formula & case & theory & remark & permeation barrier (highest point on the lowest-barrier path through the glass, relative to the free gas) [eV] & bottleneck energy of the easiest diffusion path through the glass, relative to the most stable site [eV] \\
\hline
densified glassy SiO₂ & one HCl molecule, passing through a ring of 7 Si and 7 O at one periodic cell's bottleneck, centred 1.89 Å from the nearest atom of the undisturbed structure, closest contact 1.53 Å between H of the gas and O of the glass & PBE0-D3(BJ) on r2SCAN+rVV10 geometries & not checked against measurements; the glass is a bond-switching model; for the intact gas, which may also react with the glass & 2.59 & 2.61 \\
organosilicate glass (SiCOH) with two methyl groups to three Si (modelled as Si27C18O45H54) & one H2 molecule, at one cell's bottleneck, centred 2.01 Å from the nearest atom of the undisturbed glass, closest contact H to H 2.38 Å & rev-vdW-DF2 on r2SCAN+rVV10 geometries & not checked against measurements; the glass is a bond-switching model; the top is approximate, as no saddle converged & 0.05 & 0.16 \\